[r2SCAN] Zr3AuZn8 (space group R3m): ΔEf = -0.31 eV atom⁻¹
[r²SCAN+rVV10] H₉Si₃N (space group P1̄): elastic constant C45 = 1.4 GPa, elastic constant C46 = 1.8 GPa, elastic constant C56 = 0.0 GPa
[r²SCAN+rVV10] C₆H₁₂CaN₄O₉S₂ (space group P1̄): minimum oxygen–hydrogen bond distance d_min = 0.97 Å, minimum nitrogen–hydrogen bond distance d_min = 1.02 Å, minimum carbon–hydrogen bond distance d_min = 1.07 Å, minimum carbon–nitrogen bond distance d_min = 1.33 Å, nearest-neighbour spacing d(C–C) = 1.38 Å, minimum oxygen–sulfur bond distance d_min = 1.45 Å
[r2SCAN] Hf3CuZn3 (space group Imm2): ρλ figure of merit along the worst transport axis = 26.3 ×10⁻¹⁶ Ω m², current spin polarisation P = -1 %